Calculated properties

| crystal | space group | case | theory | remark | result | observed |
|---|---|---|---|---|---|---|
| VRuCoSi3 | R3m, no. 160 | Cu_{Ru} defect, 1 out of 4 | HSE12s | - | D(E) averaged from about 0.4 eV below to about 0.4 eV above E_F 0.366 states/eV per atom | - |
| Rb2ReFCl5 | I4mm, no. 107 | V_{F}[0] defect, calculated in a cell of 36 atoms | r2SCAN+rVV10 | - | cell spin magnetic moment 13 μB | - |
| fergusonite lutetium niobate | - | vanadium-on-Nb substitution, 1 out of 4 | r2SCAN+D3(BJ)-ATM | - | calculated max. energy gap near E_F 3.134 eV; calculated energy of the lowest unoccupied state relative to the highest occupied state 3.134 eV | - |
| (001)-oriented MnNiGe surface | Pnma, no. 62 | 10.5 Å thick layer | HSE06 | - | vacuum work function 4.43 eV | - |
| VW3Cr4 | P4/mmm, no. 123 | Ti_{V} defect, 1 out of 4 | SOGGA11 | - | D(E) averaged from about 0.4 eV below to about 0.4 eV above E_F 0.614 states/eV per atom | - |
| PbN3Br | Pnma | O substituting for N (site 3 of 3), 1 in 24 | LDA | doubtful: it includes the strain energy of another functional's geometry | substitutional energy 0.32 eV | - |
| (110)-oriented Ga2GeSe surface | I-42d, no. 122 | 4.0 Å thick layer | r2SCAN | - | valence band maximum below the vacuum level 5.40 eV | - |
| Ge (germanium) | P-3m1, no. 164 | Cr_{Ge} defect, 1 out of 36 | HSE06 | doubtful | substitutional energy 2.07 eV | - |
| Bi (bismuth) | P63/mmc, no. 194 | (10-10) slab, 9.3 Å thick layer | r2SCAN | - | vacuum work function 4.08 eV | Bi (R-3m): work function 4.22 eV (photoelectric) |
| CuPd4O8 | R3m | - | MACE-MPA-0 (machine-learned potential) | - | bulk modulus 106 GPa | - |
| (010)-oriented beta-NaFeO2-type zinc germanium nitride surface | - | 6.4 Å thick layer | vdW-DF-cx | - | electron affinity 4.17 eV | - |
| Bi2Sb2TeSe5 | - | isolated sheet | HSE06@PBE | - | valence band maximum below the vacuum level 5.86 eV | - |
| Sc4Pd2Ag | R-3m, no. 166 | - | r2SCAN+rVV10 | - | ΔE_f -0.55 eV/atom | - |
| YbAu4 | C2/m, no. 12 | Cd_{Au} defect, 1 out of 24 | MACE-MPA-0 (machine-learned potential) | - | substitutional energy 0.01 eV | - |
| Au2Ag5Zn4 | C2/m, no. 12 | Ga_{Zn} defect (next to 7 Ag, 2 Au and 3 Zn), 1 out of 12 | PBEsol | - | D(E) averaged from about 0.4 eV below to about 0.4 eV above E_F 0.231 states/eV per atom | - |
| MgMnAu2 | P4/mmm | Ag substituting for Mg, 1 in 8 | r2SCAN | - | D(E) averaged from about 0.4 eV below to about 0.4 eV above E_F 0.337 states/eV per atom; spin polarization near the Fermi level -21.48 %; cell spin magnetic moment 34.86 μB; max. atomic spin moment m_s 4.321 μB | - |
| BaNi3 | R-3m, no. 166 | - | HSE06 | - | calculated E_gap 0.00 eV | - |
| Pt5Se8Te2 | P-3m1, no. 164 | Pt_{i}[0] defect, calculated in a cell of 45 atoms | HISS | - | D(E) averaged from about 0.4 eV below to about 0.4 eV above E_F 0.170 states/eV per atom | - |
| (100)-oriented NaHgPS4 surface | I-4, no. 82 | 15.9 Å thick layer | HLE17 | doubtful: the cells may differ in a second way, such as a distortion that only some of them made, so their differences needn't come from the stated change | valence band maximum below the vacuum level 7.06 eV | - |
| LaNiAuSn2 | Cmme, no. 67 | - | HSE06 | - | D(E) averaged from about 0.4 eV below to about 0.4 eV above E_F 0.313 states/eV per atom | - |
| Rb2MnI6 | Fm-3m, no. 225 | - | PBEsol | without LO-TO splitting | highest Γ-point phonon frequency 211 cm^-1 | - |
| CoAlSi | P21/m, no. 11 | Pd_{Co} defect, 1 out of 12 | HSE06 | doubtful: this method may have relaxed the cell to another structure than the given one | D(E) averaged from about 0.4 eV below to about 0.4 eV above E_F 0.290 states/eV per atom | - |
| (100)-oriented LaNi2SnP surface | P4/nmm, no. 129 | 6.4 Å thick layer | PBEsol | - | D(E) averaged from about 0.2 eV below to about 0.2 eV above E_F 0.612 states/eV per atom | - |
| NbO | Pm-3m | - | LDA (VWN) | - | D(E) averaged from about 0.4 eV below to about 0.4 eV above E_F 0.410 states/eV per atom | - |